DFT results

DFT-r2SCAN run on monoclinic SrLaN3 (space group C2/m) finished: density = 5.24 g/cm³, cohesive energy = 4.87 eV/atom, states at Fermi level = 0.219 per eV per atom
DFT-r2SCAN run on hexagonal PdCu47Ge6 (space group P-6) finished: density = 9.12 g/cm³, energy above competing phases = 13 meV/atom, cohesive energy = 3.90 eV/atom, states at Fermi level = 0.28 per eV per atom
r2SCAN+U run on rhombohedral Mg13Mn14O42 (space group R-3) finished: density = 4.30 g/cm³, energy above competing phases = 33 meV/atom, states at Fermi level = 0.29 per eV per atom
DFT-r2SCAN run on monoclinic Ag3Au6Zn (space group P2_1/m) finished: density = 15.24 g/cm³, energy above competing phases = 8 meV/atom, cohesive energy = 3.16 eV/atom, states at Fermi level = 0.28 per eV per atom
r2SCAN+rVV10 run on hexagonal In2TeSe (space group P-6m2) finished: density = 5.58 g/cm³, energy above competing phases = 19 meV/atom, cohesive energy = 3.15 eV/atom
DFT-r2SCAN run on monoclinic Ba3O(TeO3)2 (space group C2/c) finished: density = 5.09 g/cm³, energy above competing phases = 77 meV/atom, cohesive energy = 4.73 eV/atom
DFT-r2SCAN run on NiCd4 (space group Im-3m) finished: density = 7.74 g/cm³, energy above competing phases = 17 meV/atom, cohesive energy = 1.80 eV/atom, states at Fermi level = 0.31 per eV per atom
DFT-r2SCAN run on tetragonal Ba3Lu2O5Cl2 (space group I4/mmm) finished: density = 6.46 g/cm³, energy above competing phases = -10 meV/atom, cohesive energy = 5.98 eV/atom
DFT-r2SCAN run on CsLi3I4 (space group Cmcm) finished: density = 3.89 g/cm³, energy above competing phases = 53 meV/atom, cohesive energy = 2.74 eV/atom
DFT-r2SCAN run on tetragonal CaZnF4 (space group I4_1/a) finished: density = 3.97 g/cm³, energy above competing phases = 13 meV/atom, cohesive energy = 4.58 eV/atom
r2SCAN+rVV10 run on hexagonal Be (space group P6_3/mmc) finished: density = 1.90 g/cm³, energy above competing phases = 33 meV/atom, cohesive energy = 3.85 eV/atom, states at Fermi level = 0.06 per eV per atom [lab value: Be (hcp, P63/mmc): density = 1.86 g/cm³, cohesive energy = 78 kcal/mol (heat of sublimation)]
DFT-r2SCAN run on tetragonal CsAlSi (space group P4/nmm) finished: density = 3.56 g/cm³, energy above competing phases = -5 meV/atom, cohesive energy = 3.10 eV/atom, states at Fermi level = 0.17 per eV per atom
DFT-r2SCAN run on orthorhombic Fe4Ni5Pt3 (space group Cmm2) finished: density = 12.32 g/cm³, energy above competing phases = 56 meV/atom, cohesive energy = 5.10 eV/atom, states at Fermi level = 0.59 per eV per atom
r2SCAN+U run on tetragonal Ba3MnO4 (space group P-42_1c) finished: density = 5.59 g/cm³
DFT-r2SCAN run on Hg3Ga2S6 (space group Fdd2), no spin finished: density = 6.00 g/cm³, cohesive energy = 2.73 eV/atom
r2SCAN+rVV10 run on orthorhombic GeSe (space group Cmcm) finished: density = 4.80 g/cm³, energy above competing phases = 30 meV/atom, cohesive energy = 3.59 eV/atom, states at Fermi level = 0.07 per eV per atom [lab value: GeSe (Pnma): cohesive energy = 642 kJ/mol (heats of formation); GeSe (orthorhombic, Pnma): density = 5.56 g/cm³]
DFT-HSE06 run on orthorhombic Ga7BN8 (space group Pmm2), spin-paired calculation finished: density = 5.98 g/cm³
r2SCAN+D4 run on trigonal Sb2Te (space group P-3m1) finished: density = 6.47 g/cm³, energy above competing phases = 23 meV/atom, states at Fermi level = 0.20 per eV per atom
DFT-r2SCAN run on orthorhombic HoPt (space group Cmcm) finished: density = 13.90 g/cm³, energy above competing phases = 10 meV/atom, states at Fermi level = 0.61 per eV per atom
DFT-r2SCAN run on tetragonal RuW5N6 (space group I4/mmm) finished: density = 13.46 g/cm³, energy above competing phases = 133 meV/atom, cohesive energy = 6.58 eV/atom, states at Fermi level = 0.37 per eV per atom
r2SCAN+rVV10 run on GdCd7Zn8GeTe7Se8 (space group R3m) finished: density = 5.64 g/cm³, energy above competing phases = 114 meV/atom, cohesive energy = 2.82 eV/atom
r2SCAN+rVV10 run on orthorhombic CsAgTe (space group Pmma), spin-paired calculation finished: density = 5.14 g/cm³, cohesive energy = 2.87 eV/atom
DFT-PBEsol run on hexagonal YScZrPbB3N (space group P-6m2) finished: density = 7.21 g/cm³, energy above competing phases = 114 meV/atom, states at Fermi level = 0.21 per eV per atom
r2SCAN+rVV10 run on NaBa7Bi3Te3 (space group R3) finished: density = 5.80 g/cm³, cohesive energy = 3.78 eV/atom
DFT-r2SCAN run on monoclinic CdSi12O24 (space group Pm) finished: density = 2.33 g/cm³, energy above competing phases = 37 meV/atom, cohesive energy = 6.29 eV/atom
DFT-r2SCAN run on tetragonal Y4Pd7Pt8 (space group P4/m) finished: density = 13.43 g/cm³, energy above competing phases = 92 meV/atom, cohesive energy = 5.52 eV/atom, states at Fermi level = 0.72 per eV per atom
DFT-r2SCAN run on Li2HgIn2S5 (space group Cm) finished: density = 4.29 g/cm³, energy above competing phases = 17 meV/atom, cohesive energy = 3.26 eV/atom
DFT-r2SCAN run on tetragonal Sc8RuPd5CuAu (space group P4/nmm) finished: density = 7.31 g/cm³, energy above competing phases = 22 meV/atom, cohesive energy = 4.93 eV/atom, states at Fermi level = 0.56 per eV per atom
DFT-PBEsol run on tetragonal Ti4V20W11Ag5 (space group P4/mmm) finished: density = 10.84 g/cm³, energy above competing phases = 28 meV/atom, states at Fermi level = 1.10 per eV per atom
DFT-r2SCAN run on orthorhombic SrHgS2 (space group Pnnm) finished: density = 5.18 g/cm³, energy above competing phases = -16 meV/atom, cohesive energy = 3.41 eV/atom
DFT-r2SCAN run on orthorhombic BaHfSe3 (space group Pnma) finished: density = 6.66 g/cm³, energy above competing phases = -21 meV/atom, cohesive energy = 5.14 eV/atom
r2SCAN+U run on monoclinic Sr2TbMoO6 (space group C2/m) finished: density = 6.21 g/cm³, energy above competing phases = 7 meV/atom